## O at an interstitial site in amorphous In-Ga oxide (In:Ga = 1:1 at. ratio), site average
HSE06 + transition-state theory with r2SCAN prefactors results
remark: a learned potential made the glass; not checked against measurements; it may sooner change its charge at some sites; a lower hop is often missed
log10 k_hop for the excess oxide ion by its lowest-barrier hop, k in s⁻¹, q = -2, 100 °C: 1.6
log10 k_hop for the excess oxide ion by its lowest-barrier hop, k in s⁻¹, q = -2, 250 °C: 5.0
log10 k_hop for the excess oxide ion by its lowest-barrier hop, k in s⁻¹, q = -2, 400 °C: 6.8

## Ag (space group Fm-3m), freestanding (111) thin film (t = 1.19 nm), slab of 5 atomic layers, ordered F adlayer (6.9 atoms/nm²) on the top surface
r2SCAN results
density of states at the Fermi energy per conductor atom: 0.270 states/(eV atom)

## hexafluorobutadiene adsorbed on bare monoclinic HfO2(001), coverage 0.95 per nm², reacted: split into C4F4 (on Hf and O) and 2 × F (on Hf), 2 C-F bonds opened
ωB97M-V//r2SCAN+rVV10 results
remark: not checked against measurements; the surface is metastable, as it has a lower form; other products may be lower
energy of reactive adsorption from the gas phase, negative for exothermic adsorption: -6.03 eV

## TiAl (space group P4/mmm), free-standing 1.71 nm diameter [110] nanowire, indices of the four-atom cell, 40 atoms per repeat, as Al20Ti20
PBEsol on rescaled r2SCAN geometries results
remark: this method missed its lab check on elements' work functions
work function: 4.24 eV

## alpha-quartz SiO2, complex formed by Ga on the Si site and Ge on the Si site (GaSi–GeSi), charge +1, spin 1, about C1 symmetry, nucleus: O with 2 Si at 1.59 to 1.64 Å, 4.88 Å from the atom with the most spin
HSE06 results
smallest-magnitude principal value of the ¹⁷O hyperfine tensor: 4.79 MHz
oxygen-17 hyperfine interaction tensor eigenvalue with the middle absolute value: 4.94 MHz
¹⁷O principal hyperfine coupling constant (largest in magnitude): -14.6 MHz
core contribution to the ¹⁷O Fermi contact term: 5.34 MHz

## interstitial O in a TiN(001)/a-Al2O3/TiN(001) stack, N = 8.6×10¹³ cm⁻², inside the electrode at 2.1 Å from interface 1
HSE06 results
remark: one site in one model; the defect moves or rebonds away from this site; includes a wider rearrangement of the stack; its own relaxation would lower it; not checked against measurements
defect formation energy at the electrode Fermi level, referenced to O2 molecules: -0.23 eV

## bare Pt(111), O atom (in CO; bonded to C) of the adsorbed product of the step CCTBA → CO* + C11H10Co2O5* (CCTBA dissociates at its Co-C bond), coverage 0.94 per nm²
r2SCAN ΔSCF on r2SCAN+rVV10 geometries results
remark: not checked against measurements; the program warned about the relaxation's electronic state; the product may have lower forms
ΔEB(O 1s) + Φ(adsorbate-free surface), relative to gaseous Co2(CO)6(HC≡CtBu), O bonded to C: -3.38 eV
initial-state part of the O 1s shift (relative to O bonded to C in gaseous CCTBA, after adding the adsorbate-free surface's work function): -0.51 eV
final-state (screening) part of the O 1s shift (relative to O bonded to C in gaseous CCTBA, after adding the adsorbate-free surface's work function): -2.87 eV

## wurtzite GaN (space group P63mc), Pt on the Ga site (PtGa), charge -1, spin 1, about C3v symmetry, nucleus: Ga with 4 N at 1.90 to 1.96 Å, 3.42 Å from the atom with the most spin, mean of 3 alike
HSE06 results
remark: the isotropic part lacks core polarization
isotropic hf interaction constant a of ⁶⁹Ga: -15.6 MHz
anisotropic part (A∥ − a_iso)/2 of the ⁶⁹Ga hyperfine interaction: 0.58 MHz